1. Sc6C3Sb2HF (space group P3m1): DFT-r2SCAN shear modulus 67 GPa, elastic modulus 168 GPa
2. GdAlTiO5 (space group P-1): r2SCAN+U atomic volume 11.7 Å³/atom
3. Zr2N (space group I41/amd), (101) face: DFT-r2SCAN workfunction 2.85 eV
4. Sr16HgZr7O32 (space group P-1): r2SCAN0 calculated energy band gap 1.94 eV
5. Zn12TiS13 (space group I-4): DFT-HSE06 (remark: the magnetic order is undecided) maximum on-site magnetic moment 1.45 Bohr magnetons, saturation magnetization 0.00 T
6. Li2ZnSiSe4 (space group Pmn21): r2SCAN+rVV10 calculated energy band gap 2.46 eV
7. Cu2Si2S5 (space group Cmc21): r2SCAN+rVV10 shear modulus 33 GPa, elastic modulus 84 GPa
8. CaTh2Sb3 (space group Immm): DFT-r2SCAN mean E_vac for a set of vacancies 2.32 eV
9. PbSc7In7ZrF48 (space group P1): r2SCAN0 calculated energy band gap 6.60 eV
10. ErY2CuO6 (space group C2/m), (100) face: DFT-r2SCAN (remark: may be polar) surface energy per unit area 1.35 J/m^2
11. LiHoSn2Te4 (space group Cmmm): DFT-r2SCAN (remark: 4f levels left out) calculated energy band gap 0.48 eV
12. Ba5Ta4O15 (space group P-3m1), (0001) face: DFT-r2SCAN ionization potential (IP) 4.96 eV